Computed values

## Hf3TiC4 (R-3m)
SevenNet-l3i5 (machine-learned potential) results
remark: without LO-TO splitting
ω_max(Γ): 723 cm-1

## Cu2AgCo2 (C2/m)
MACE-MPA-0 (machine-learned potential) results
remark: without LO-TO splitting
ω_max(Γ): 211 cm-1

## NbWO4 (Cmmm)
DFT-PBEsol results
remark: without LO-TO splitting
ω_max(Γ): 694 cm-1

## TiSiN2O (Cc)
DFT-PBEsol results
remark: without LO-TO splitting
ω_max(Γ): 948 cm-1